Computed values

Al21Pd8 (space group I41/a, tetragonal); r2SCAN meta-GGA; Bader volume averaged over Pd sites: 31.0 Å³; Bader volume averaged over Al sites: 9.6 Å³
PuRb3Br6 (space group P21/c, monoclinic); r2SCAN+rVV10; E_hull: 32 meV per atom; atomisation energy per atom: 3.50 eV per atom; density ρ: 4.21 g/cm³; ΔE_f with SOC: -1.973 eV per atom